Simulation summary

the antipolar Pbca phase of ZrO2 with Nd substituted on 6.25% of the cation sites and 1.56% of the O sites vacant for charge compensation (εxx = εyy = +2% referred to the polar phase's (001) plane, this phase's own lowest-energy orientation, one SQS realization, Zr30Nd2O63) was studied in HSE06 on r²SCAN+rVV10 geometries (remark: not checked against measurements), where its ΔE relative to the polar Pca2_1 film equals -4.7 meV per formula unit.

Vacancy-mediated migration of Nb in orthorhombic molybdenum nitride (MoN) (space group Pnma) (Mo-site substitution plus Mo vacancy, b < c < a cell convention) was studied in optB86b-vdW on r²SCAN geometries (remark: not checked against measurements; the perfect host can distort, which makes this less sure; activation energies built on it missed their lab check), where its energy barrier for migration parallel to [010] equals 3.12 eV, its upper limit on the migration energy for diffusion in all three dimensions equals 3.12 eV and its energy of the highest solute–vacancy exchange transition state above the lowest-energy solute–vacancy pair equals 2.65 eV.

Within DFT (r2SCAN), Si-doped GaAlAs2 (P-4m2, 6.25% of Ga sites substituted, 6.8×10²⁰ cm⁻³) (atomically ordered alloy, neutral dopants on a regular lattice, r2SCAN cell of the dopant-free crystal, SOC off) (remark: not checked against measurements; the band is ill-defined at some k-points; the sampled k-points may miss some valleys) is found to have an EF − EC of 0.439 eV.

A C atom (in C2H6Ga; bonded to 3 H and Ga; one of 2 alike) of the adsorbed product of the step GaMe3 → GaMe2* + Me* on bare Co(0001) (coverage 1.19 per nm²) was studied in r²SCAN ΔSCF on r²SCAN+rVV10 geometries (remark: not checked against measurements; the product may have lower forms), where its EB(C 1s) + Φ(adsorbate-free surface) − EB(C 1s, C bonded to 3 H and Ga in gas-phase GaMe3) equals -1.39 eV, its initial-state part of the C 1s shift (relative to C bonded to 3 H and Ga in gaseous GaMe3, after adding the adsorbate-free surface's work function) equals 0.99 eV and its final-state (screening) part of the C 1s shift (relative to C bonded to 3 H and Ga in gaseous GaMe3, after adding the adsorbate-free surface's work function) equals -2.38 eV.

A C atom (bonded to 3 C and Ru) of intact adsorbed Ru(EtCp)2 on bare (0001) β-Si3N4 (surface coverage 0.67 nm⁻²) was studied in HSE06 ΔSCF on r²SCAN+rVV10 geometries (remark: not checked against measurements; the surface is metastable, as it has a lower form; partly dissociated, with a bond stretched by over 18%; less sure, as electrons probably drifted into a level that the hole pulls down), where its core-level C 1s binding-energy shift (relative to C bonded to 3 C and Ru in gaseous Ru(EtCp)2) equals 1.06 eV.

Sn on Si's site next to interstitial F in α-quartz SiO2 (space group P3221) (in its lowest form at each charge) was studied in hybrid DFT (HSE06) (remark: not checked against measurements), where its ΔV_rel (q = -1, EF = EV) equals 40.2 Å³, its Ω_rel for q = -1 with EF at the conduction-band minimum equals 23.4 Å³, its sensitivity of the defect formation energy to biaxial tensile strain in the (001) plane, charge state -1, electron chemical potential at the VBM equals -199 meV/%, its lowest slope of formation energy vs. tensile strain among defect orientations, uniaxial stress along [100], charge -1, Fermi level at the valence band maximum equals -133 meV/% and its formation energy change per unit tensile strain under [100] uniaxial stress, highest value over orientations, q = -1, EF at the valence band maximum equals -74 meV/%.

the aqueous-phase attack of the OH⁻ ion that cleaves the Si–N bond of SiF3-NHSiH3 (a cluster representing silicon nitride) (microsolvated by 4 extra waters, 1 mol/L etchant, associative route, not the most favorable path found) was studied in PBE0-D3(BJ)/SMD//B3LYP-D4 (remark: this method missed its lab check; ωB97M-V's Si-N barriers are far below those from measured etch rates), where its effective activation Gibbs energy at 25 °C (maximum rise above the lowest preceding minimum, reactants included) equals 50.1 kJ/mol.

gaseous IrCp(vtms)(CO)⁺ (doublet, cation of: carbonyl(cyclopentadienyl)(vinyltrimethylsilane)iridium) was studied in ωB97X-D3(BJ), where its Hirshfeld spin population on the vinyltrimethylsilane ligand equals 0.18 and its Hirshfeld spin population of the CO ligand equals 0.08.

Within harmonic transition-state theory on rev-vdW-DF2, the elementary step Si3H8(ads) + I(ads) → SiH3SiH2SiH2(ads) + HI(ads) on tetragonal MoSi2(110) (Mo/Si termination) (remark: this method missed its lab check on barriers; a bond is so stretched that an adsorbate may be little more than its pieces) is found to have a 300 °C reverse rate constant per site at unit coverages, log10(k/s⁻¹) of 12.1.

An ordered monolayer of the thiol C18H38S (R-SH → RS* + H*, R = octadecyl, H* on a surface anion) on bare β-Ga2O3(010) (2.91 molecules per nm², 2 per cell) was studied in BEEF-vdW on rev-vdW-DF2 geometries (remark: not checked against measurements; the uncoated surface has a lower, rebuilt form), where its SAM formation energy per molecule vs the unfunctionalized surface and gas-phase precursor (negative if exothermic) equals -3.17 eV.

(Sc, Mo)-codoped t-Hf0.5Zr0.5O2 (P42/nmc) with dopants on 12.5% and 6.25% of cation sites, respectively (σ = 0, single SQS configuration, Hf13Zr13Sc4Mo2O64) was studied in DFT-LDA (remark: not checked against measurements), where its smallest pseudocubic lattice constant equals 5.009 Å, its intermediate pseudocubic lattice constant equals 5.028 Å and its largest of the three pseudocubic cell lengths equals 5.095 Å.

An ordered monolayer of the alkene C12H7F17 (Ge-H* + R-CH=CH2 → Ge-CH2CH2R*, R = 1H,1H,2H,2H-perfluorodecyl) on hydrogen-terminated germanium (111) surface with a single hydrogen atom on every outermost germanium atom (2.41 × 10¹⁴ molecules/cm², 1 per cell) was studied in rev-vdW-DF2, where its n(gauche) for the tail bonds equals 0 per cell, its average number of bonds anchoring the adsorbate to the surface equals 1 per molecule and its C–Ge adsorption bond length (C of the molecule, Ge of the surface) equals 2.01 Å.

Within PBE0-D3(BJ)/SMD//B3LYP-D4, the aqueous oxidation of the Si-Sb bond of Si(OH)3-SbH2 (a cluster model of antimony-doped silicon) by H2O2 (3 further explicit waters, etchant at 1 mol/L, multistep oxidation) (remark: this method missed its lab check) is found to have a complexation free energy at 25 °C (reactant complex minus separated reactants) of 11.3 kJ/mol, a Gibbs energy of the addition intermediate at 25 °C measured from the isolated reactants of 68.0 kJ/mol, a ΔG(TS2) vs. separated reactants (Sb–O forming, Si–Sb and O–O breaking, H transfer, 25 °C) of 82.9 kJ/mol and a product-complex free energy at 25 °C, referenced to the free reactants of -407.3 kJ/mol.

Within harmonic transition-state theory on r²SCAN+rVV10//rev-vdW-DF2, the dissociation of adsorbed BH3 into adsorbed BH2 and H on (CH3)3CN-precovered Mo(321) (3.0 (CH3)3CN per nm²) (surface cell area 1.67 nm²) (remark: the same calculation in rev-vdW-DF2 missed its lab check on clean surfaces' barriers; the layer rearranges into a lower form than its reference; the layer has a lower arrangement that the search missed; counts from the reactant's rearranged layer; the search may have missed a lower arrangement of the layer) is found to have a log₁₀ of the forward rate constant kf (s⁻¹) at 200 °C of 13.0, a log₁₀ of the forward rate constant kf (s⁻¹) at 300 °C of 13.1, a log₁₀ of the forward rate constant kf (s⁻¹) at 400 °C of 13.1 and a 300 °C reverse rate constant per site at unit coverages, log10(k/s⁻¹) of 6.1.

Within RPBE on rescaled r²SCAN geometries, an additional N atom in a-Ir45Ta55 (averaged over structural models, ZPE neglected) (remark: not checked against measurements; a learned potential made the glass) is found to have a solution energy E_sol at the lowest-energy site (per atom, referenced to N2 gas) of -1.99 eV.

Within HSE06 ΔSCF on r²SCAN+rVV10 geometries, an O atom (in CH3O; bonded to C, and to Si of the surface) of reacted HCHO (turned into CH3O (with H from the slab, on Si)) on Si0.5Ge0.5(100)-(2×1) slab whose dimer atoms each carry one H (surface coverage 0.82 nm⁻²) (remark: not checked against measurements; one random arrangement of the alloy; other products may be lower) is found to have an O 1s binding energy shift relative to O bonded to C in gas-phase HCHO of -3.09 eV.

Ti migration by the vacancy mechanism in Nb2N (space group P-31m) (on Nb's site, paired with a vacancy of Nb) was studied in DFT (r2SCAN) (remark: this method missed its lab check), where its Q at fixed vacancy concentration equals 3.13 eV.

Within hybrid DFT (HSE06), the Al_Si–Ti_Hf complex in zircon-type HfO4Si (charge +2, spin 3/2, about C1 symmetry, nucleus: O with 1 Si at 1.63 Å, 1 Hf at 2.27 Å and 1 Ti at 2.30 Å, 4.04 Å from the atom with the most spin) is found to have a ¹⁷O HFC principal value Aii (lowest in magnitude) of -5.20 MHz, a ¹⁷O HFC principal value Aii (second largest in magnitude) of -8.15 MHz, a largest-magnitude principal value of the ¹⁷O hyperfine tensor of -60.6 MHz and a core-polarization contribution to the ¹⁷O isotropic hyperfine coupling constant of 16.4 MHz.

Within rev-vdW-DF2, SiH3 on Rh(211) with 3.7 preadsorbed Si atoms per nm² (surface cell area 1.07 nm²) (remark: this method missed its lab check on clean surfaces; an adsorbed state may be short-lived) is found to have a reaction energy of formation from gaseous SiH4 and gaseous H2 of -2.43 eV.

Cu diffusion along the coincidence interface of Ru(0001) with Si-terminated 3C-SiC(111) (surface cell ratio 4:3, misorientation 30°, ε1 = 1.4% and ε2 = 1.4% in SiC) was studied in DFT (PBEsol) (remark: the same calculation in r2SCAN missed its lab check; an idealized interface), where its energy of substitutional Cu above the most favourable Cu configuration there equals 0.00 eV and its relative energy of the substitutional Cu–vacancy pair on Ru sites, referenced to the most stable Cu state there equals 1.90 eV.

An O atom (bonded to 3 Ga at 1.85 to 2.08 Å) in amorphous Ga-Zn oxide (Ga:Zn = 5:1) (defect-free, quenched sample 4) was studied in LAK on r²SCAN geometries (remark: such values missed their lab check; a learned potential made the glass; the sign means little, as η is near 1), where its ¹⁷O NMR quadrupolar coupling parameter C_Q equals 4.22 MHz.

Within transition-state theory on RPBE//r²SCAN+rVV10, the etch step CHF3(g) → CHF2 (on 3 W) + F (on 3 W) (CHF3 breaking its C-F bond) on W-terminated WC(0001) surface, free of adsorbates (0.88 nm² surface cell) (remark: not checked against measurements) is found to have a log10 of the reaction rate per free site (s⁻¹) from the gas at 1 Torr and 25 °C of -23.3, a log10 of the reaction rate per free site (s⁻¹) from the gas at 1 Torr and 250 °C of -12.0 and a log10 of the reaction rate per free site (s⁻¹) from the gas at 1 Torr and 600 °C of -5.7.

Within DFT (r2SCAN), an O atom (bonded to 2 In and 1 Zn; 1.67 Å from the defect) at interstitial H (charge -1; as a hydroxyl; nearest metals Zn at 2.5 Å, Zn at 2.6 Å, In at 2.7 Å, In at 2.8 Å and In at 2.9 Å) in indium zinc oxide (amorphous, 2 In per 1 Zn) (remark: such values missed their lab check; a learned potential made the glass; metals trap two of the electrons, and in HSE06 such forms are almost never as stable as charge +1; includes a lasting rearrangement of the glass) is found to have a ¹⁷O NMR quadrupolar coupling parameter C_Q of 3.99 MHz and an EFG asymmetry parameter η of 0.71.

Within hybrid DFT (HSE06), the Mg_Zn–N_O complex in monoclinic indium gallium zinc oxide (InGaZnO4) (space group P2/m) (cation-ordered structure, O site coordinated by 2 Ga + 2 Zn, average distance 2.03 Å, total magnetic moment 1 μB for q = +2 and 0 μB for q = +1, metastable configuration for q = +2) (remark: one charge is never the lowest (negative U); the pair isn't bound at some charges) is found to have a mass-weighted displacement ΔQ between charge states +2 and +1 of 2.71 amu^½ Å and a maximum ionic displacement between the +2 and +1 charge states of 0.19 Å.